Computed values

ωB97X-D3(BJ) predicts that the oxidative-addition channel of the gas-phase Ir(acac)(CO)$_2$ + HBr reaction leading to IrH(acac)Br(CO)$_2$ (acac: acetylacetonate) (remark: the path may end in a higher isomer of the product) has a Br-H distance (broken bond, in the product) of 4.14 Å, a Br-H Mayer bond order (broken bond, in the product) of 0.12, a Ir-Br distance (new bond in the product) of 2.56 Å, a Ir-Br Mayer bond order (new bond in the product) of 0.59, a Ir-H distance (new bond in the product) of 1.59 Å and a Ir-H Mayer bond order (new bond in the product) of 0.81.

r2SCAN meta-GGA gives molybdenum at the coincidence-lattice interface of rhodium (111) with the tantalum-terminated (0001) face of WC-type TaN (solute on an Rh site, 3.3 Å from the interface, 1.00 nm²/solute, 16:13 matched surface cells, rotated 13.9°, TaN strained by 1.5%/1.5%) (remark: not checked against measurements; an idealized interface, with no sites tried inside the TaN) a segregation energy from a substitutional site in bulk Rh (negative if bound) of 0.25 eV.

harmonic transition-state theory on r2SCAN+rVV10//rev-vdW-DF2 gives CH$_3$CH(CH$_2$)CH$_3$ ligand loss, Al(CH$_3$CH(CH$_2$)CH$_3$)3* → Al(CH$_3$CH(CH$_2$)CH$_3$)2* + CH$_3$CH(CH$_2$)CH$_3$*, on the Al/Sc-terminated Al$_3$Sc(111) surface carrying 5.4 preadsorbed I atoms per nm² (2.03 nm² of surface per periodic cell) (remark: the same calculation in rev-vdW-DF2 missed its lab check on clean surfaces' barriers; the saddle has no imaginary mode on a rigid slab; may be too fast, as any rise to the separated fragments isn't counted) a log10 of the forward rate constant in s⁻¹ (200 °C) of 2.1, a log10 of the forward rate constant in s⁻¹ (300 °C) of 3.8 and a log10 of the forward rate constant in s⁻¹ (400 °C) of 5.0.

PBEsol ΔSCF on r2SCAN+rVV10 geometries predicts that an N atom (in C8H25HfN4; bonded to H, 2 C and Hf; donating an H bond to O) of reacted Hf(NMe2)4 (turned into C8H25HfN4 (with H from the slab, on N and O)) on aminated monoclinic HfO2(001), with 3.8 bridging NH2 and 3.8 bridging OH per nm² (coverage 0.95 per nm²) (remark: its lab check passed, but had no case like this; the surface is metastable, as it has a lower form; other products may be lower) has a core-level N 1s binding energy (from the vacuum level of the adsorbate-free surface, calibrated to one measured line) of 403.97 eV.